Q: What does DFT (r2SCAN) give for ErBi2O4I (space group P4/mmm) (remark: 4f moments left out)?
A: The magnetic moment is 0.00 μB per atom.

Task: estimate the r2SCAN+rVV10 result for YB₄ (space group P4/mbm).
Answer: magnetic moment 0.00 μB per atom

Task: estimate the r2SCAN+rVV10 result for Na₃ZnSb₃ (space group C2/m).
Answer: magnetic moment 0.00 μB per atom

Task: estimate the DFT (r2SCAN) result for In₄SeS₅ (space group Pmmn).
Answer: magnetic moment 0.00 μB per atom

Q: What does DFT (r2SCAN) give for AgHgO₂ (space group C2/m)?
A: The magnetic moment is 0.00 μB per atom.

Q: What does r2SCAN+rVV10 give for La2Sn5 (space group Cmmm)?
A: The magnetic moment is 0.00 μB per atom.

Q: What does DFT (r2SCAN) give for Hf4NbN5 (space group R-3m)?
A: The magnetic moment is 0.00 μB per atom.

Task: estimate the r2SCAN+rVV10 result for Ag₃SbSe₃ (space group R3c).
Answer: magnetic moment 0.00 μB per atom

Q: What does DFT (r2SCAN) give for Hf4ZrC4 (space group P-1)?
A: The magnetic moment is 0.00 μB per atom.

Task: estimate the DFT (r2SCAN) result for LuNb₂B₄ (space group Immm).
Answer: magnetic moment 0.00 μB per atom

Q: What does DFT (r2SCAN) give for Li₃Al₂ (space group R3̄m)?
A: The magnetic moment is 0.00 μB per atom.

Q: What does DFT (r2SCAN) give for LiMg₆Ga (space group Amm2)?
A: The magnetic moment is 0.00 μB per atom.

Q: What does DFT (r2SCAN) give for Ca₂Ni₇P₄ (space group Pmn2₁)?
A: The magnetic moment is 0.00 μB per atom.

Task: estimate the r2SCANh result for Ag7CuZn16B8O32 (space group I-42m).
Answer: magnetic moment 0.00 μB per atom

Task: estimate the r2SCAN+U result for CaCrP2O7 (space group P-1).
Answer: magnetic moment 0.00 μB per atom

Q: What does HSEsol give for Ca7Ag16CuTe16 (space group Cm)?
A: The magnetic moment is 0.00 μB per atom.

Q: What does DFT (r2SCAN) give for Y₂Te₅O₁₃ (space group P1̄)?
A: The magnetic moment is 0.00 μB per atom.

Task: estimate the DFT (r2SCAN) result for Rh₃B (space group Pnma).
Answer: magnetic moment 0.11 μB per atom

Task: estimate the r2SCAN+rVV10 result for BaC₄O₄ (space group I4/mcm).
Answer: magnetic moment 0.00 μB per atom

Q: What does DFT (r2SCAN) give for Ho2Pt2O7 (space group Fd-3m) (remark: 4f moments left out)?
A: The magnetic moment is 0.00 μB per atom.

Task: estimate the r2SCAN+rVV10 result for Sc5Se8 (space group C2/m).
Answer: magnetic moment 0.00 μB per atom

Task: estimate the hybrid DFT (HSE06) result for Li₂SnSeS₂ (space group Cmc2₁).
Answer: magnetic moment 0.00 μB per atom

Q: What does r2SCAN+D4 give for BiOS (space group I4/mmm)?
A: The magnetic moment is 0.00 μB per atom.

Task: estimate the DFT-PBEsol result for VNiB (space group Pnma).
Answer: magnetic moment 0.00 μB per atom